DFT results

compound & symmetry & case & theory & result \\
\hline
KCuP2S6 & P1 & - & r2SCAN+rVV10 & volume per atom 21.5 Å³/atom \\
MgCrAs & P4/nmm & - & r2SCAN+rVV10 & mass density 4.80 g/cm^3; signed distance to the hull of all other phases (positive above) 61 meV/atom; cohesive energy 3.34 eV/atom; DOS(EF) 0.02 per eV per atom \\
CsPd2As2 & P4/mmm & spin-restricted & r2SCAN & ΔHf -0.44 eV/atom \\
platinum(IV) oxide & R-3m & - & r2SCAN & magnetization M 0.00 μB/atom \\